| formula | space group | functional | remark | result | observed |
|---|---|---|---|---|---|
| orthorhombic Sb2Se3 | - | PBEsol | - | highest phonon frequency as q → 0 including the nonanalytic term 216 cm^-1 | - |
| zinc-blende AlAs | F-43m | revPBE | - | highest phonon frequency as q → 0 including the nonanalytic term 378 cm^-1; ω_LO(Γ) 378 cm^-1 | zone-centre LO phonon 400 cm⁻¹ (298 K) |
| alpha-Ge | - | SCAN | the same as without the splitting, since it has no polar mode | highest phonon frequency as q → 0 including the nonanalytic term 298 cm^-1 | zone-centre LO phonon 301 cm⁻¹ (diamond, 298 K) |
| pyrochlore Y2Ti2O7 | - | revPBE | - | highest phonon frequency as q → 0 including the nonanalytic term 737 cm^-1 | - |
| Sn4As3 | R-3m | r2SCAN+D3 | the same as without the splitting, since it is a metal in r²SCAN+D3 | highest phonon frequency as q → 0 including the nonanalytic term 173 cm^-1 | - |
| tetragonal ErPO4 | - | r2SCAN | - | highest phonon frequency as q → 0 including the nonanalytic term 1188 cm^-1 | - |
| 1T-PtS2 | P-3m1 | r2SCAN+D4 | - | highest phonon frequency as q → 0 including the nonanalytic term 344 cm^-1 | - |
| MAX-phase V2GeC | - | vdW-DF-cx | the same as without the splitting, since it is a metal in vdW-DF-cx | highest phonon frequency as q → 0 including the nonanalytic term 690 cm^-1 | - |
| chalcostibite CuSbS2 | - | LDA | - | highest phonon frequency as q → 0 including the nonanalytic term 354 cm^-1 | - |
| scheelite CaWO4 | - | PBE+U | - | highest phonon frequency as q → 0 including the nonanalytic term 890 cm^-1 | - |
| NiWO4 | P2/c | r2SCAN+U, harmonic | with Born charges and ε∞ in PBEsol+U | highest phonon frequency as q → 0 including the nonanalytic term 898 cm^-1 | - |
| zinc-blende AlP | - | PBE0 | - | highest phonon frequency as q → 0 including the nonanalytic term 507 cm^-1; ω_LO(Γ) 507 cm^-1 | zone-centre LO phonon 62.1 meV (zincblende) |